Task: estimate the ωB97X-D3(BJ) result for the reactant complex of the gas-phase abstraction MoHCp(CO)3 + O → MoCp(CO)3 + OH (triplet).
Answer: Mo–H separation for the bond that undergoes scission in the reaction 1.72 Å, Mo-H Mayer bond order (bond broken by the reaction) 0.88, d(O–H) for the bond formed by the reaction 2.63 Å and MBO(O–H) for the bond formed during the reaction 0.03

Q: What does ωB97X-D3(BJ) give for the gas-phase ligand exchange Mo(CH2CHCH2)Cp(CO)2 + AlH(CH3)2 → MoHCp(CO)2 + Al(CH2CHCH2)(CH3)2?
A: The interatomic distance R(Mo-H) of the newly created bond in the first product is 1.67 Å, the first-product Mayer bond order for the newly created Mo–H bond is 0.80, the Mo Hirshfeld charge (first product) is 0.36 e, the d(Al–C) of the new bond in the second product is 2.00 Å, the BO_Mayer(Al–C) of the new bond in product 2 is 1.48 and the Hirshfeld charge on Al in the second product is 0.49 e.